crystal  space group  system  theory  result
Ag2SrS2  C2/c  -  hybrid DFT (HSE06)  calculated band gap 1.8 eV
Zn2HgBe2Se5  R3m  +1.5% uniaxial strain along [11-20]  DFT (r2SCAN)  lattice constant a 3.917 Å; lattice constant c 48.86 Å; density 5.652 g/cm³; mean distance to the nearest neighbour 2.352 Å; shortest distance from Hg to its first shell of neighbours 2.602 Å; longest distance from Hg to its first shell of neighbours 2.630 Å